Q: What does LAK on r2SCAN geometries give for an O atom (bonded to 3 In and 1 Zn; 3.19 Å from the defect) at an O vacancy holding one H (charge +1; as H on metal; the missing O was bonded to 2 Ga and 1 Zn; nearest metals Ga at 1.8 Å, Zn at 1.8 Å, Ga at 2.9 Å, Zn at 3.8 Å and Ga at 3.9 Å) in InGaZnO₄ in the amorphous phase (remark: such values missed their lab check; a learned potential made the glass)?
A: The quadrupole coupling C_Q of ¹⁷O is 1.48 MHz.